rev-vdW-DF2 run on SiCl3CH3/Mo5Si3(110) (Si-terminated) (remark: this method missed its lab check on binding energies) finished: harmonic free energy of adsorption at 10 Pa and 200 °C = 0.79 eV, harmonic free energy of adsorption at 10 Pa and 300 °C = 1.03 eV, harmonic free energy of adsorption at 10 Pa and 400 °C = 1.26 eV
rev-vdW-DF2//r2SCAN+rVV10 run on β-Si3N4(0001) terminated with 6.0 OH and 6.0 NH groups per nm², reaction O-H* + Hf(NMe2)4 → O-Hf(NMe2)3* + HNMe2 (first ligand exchange), 1.50 nm² cell (remark: not checked against measurements) finished: adsorption energy before reaction, E(adsorbed) − E(separated) = -0.67 eV, reaction energy ΔE, separated reactants → separated products = -1.42 eV, reaction energy from separated reactants to adsorbed products, before desorption = -1.73 eV, energy of desorption of the gaseous product = 0.31 eV